r2SCAN+rVV10 gives the W$_5$Mo (11-20) surface in P-3m1, No. 164 a work function of 4.9 eV.
r2SCAN, from the Fermi surface gives TiNiH$_3$ in Cmcm, No. 63 a mean plasma frequency of 3.57 eV.
r2SCAN predicts that MgSnP$_2$ in P-4m2, No. 115 (temperature: 300) has a lattice thermal conductivity along c at 300 K by the Boltzmann equation in r2SCAN of 22.54 W/(m K).
r2SCAN+D4 predicts that the Hf$_2$CBr$_2$ (0001) surface in P-3m1, No. 164 has a surface energy of 0.1 J/m2.
r2SCAN+rVV10 predicts that ZnAl$_2$ in P4/nmm, No. 129 has a magnetic moment of 0.0 μB/atom.
HSE06 gives InAl3P4 in I-42m a calculated least direct gap of 2.39 eV, a calculated band gap with spin-orbit coupling of 2.33 eV, a density of 3.06 g/cm³ and an energy above competing phases of 5 meV/atom.
HSE06 predicts that CaMnSiS$_4$ in I222, No. 23 has a calculated band gap of 3.5 eV.
r2SCAN gives the Ta$_8$O (001) surface in I4/mmm, No. 139 a surface energy of 2.9 J/m2.
HSE06 predicts that NaSiB3 in R-3m has a calculated least direct gap of 3.56 eV.
r2SCAN predicts that Sc$_3$Ti$_4$N$_7$ in R3, No. 146 has a width of the hyperbolic range of photon energy of 0.00 eV, a chroma C* of 35, a lightness L* of 53, a redness a* of 34, a yellowness b* of 9 and a least plasma energy over polarisations of 4.71 eV.
derived from AMSET without the carriers' screening of phonons (r2SCAN's bands fitted to HSE06's, with spin-orbit coupling), and from the phonons' Boltzmann equation (r2SCAN) gives Zn$_2$AuGaTe$_4$ in I-42m, No. 121 (temperature: 600, bands: hse06, carriers: holes, doping: 19) a peak figure of merit with holes at 600 K for the lattice scaled from 300 K of 0.99.
r2SCAN predicts that the Sr$_2$LaAlO$_5$ (101) surface in P2$_1$/c, No. 14 has a surface energy of 1.0 J/m2.
G0W0 from r2SCAN gives Na4CdP2 in C2 (start: r²SCAN, carriers: electrons) an electron mass by G0W0, in the lightest direction of 0.13 mₑ, an electron mass by G0W0, in the heaviest direction of 0.18 mₑ, an assured density-of-states mass of the electrons by G0W0 of 0.15 mₑ, a complexity factor of the electrons by G0W0 of 0.9 and an assured complexity factor of the electrons by G0W0 of 0.9.
r2SCAN+rVV10 gives a (010)-oriented surface of magnesium diiodide (MgI$_2$) in Ibam, No. 72 an ionization potential of 6.8 eV.
r2SCAN predicts that V$_6$GaSi in Pm-3, No. 200 has a formation energy of -0.4 eV/atom.
r2SCAN with the coupling to phonons predicts that Ca$_2$Mg$_3$In in R-3m, No. 166 has a Sommerfeld coefficient γ in r2SCAN, with any correction for spin-orbit coupling of 11.06 mJ/(mol K²).